First-principles data

## F-covered Mo(110) at a coverage of 7.2 F atoms/nm², starting from the clean surface, 0.84 nm² slab cell
RPBE//r2SCAN+rVV10 results
remark: r2SCAN+rVV10 missed its lab check on level shifts
work function: 4.66 eV
work-function difference, modified minus unmodified surface: 0.27 eV

## N adlayer on the Si-terminated NiSi<sub>2</sub>(111) surface, slab cell with a surface area of 1.15 nm²
rev-vdW-DF2 results
remark: the surface itself rearranges; lies above a mixture of thinner and denser layers in rev-vdW-DF2; may be far too high, as forms that rebuild the surface were set aside
WF at 3.5 per nm²: 5.12 eV
mean net charge per adsorbate from Bader analysis, coverage 3.5 per nm²: -1.97 e
WF at 7.8 per nm²: 4.89 eV
mean net charge per adsorbate from Bader analysis, coverage 7.8 per nm²: -2.07 e

## one Cu atom on free-standing graphene with a single C vacancy, where it lands, in a periodic sheet of 71 atoms
r2SCAN+rVV10 results
E<sub>vac</sub> − E<sub>F</sub> on the atom's side: 4.10 eV

## coherent epitaxial Zn film on Au(100), 3-ML overlayer
r2SCAN+rVV10 results
work function Φ: 4.15 eV
shortest bond from the contact layer to a substrate Au atom: 2.71 angstrom
average Bader charge of the first-layer atoms: 0.33 e
magnitude of the Hirshfeld spin moment per top-layer atom: 0.00 Bohr magnetons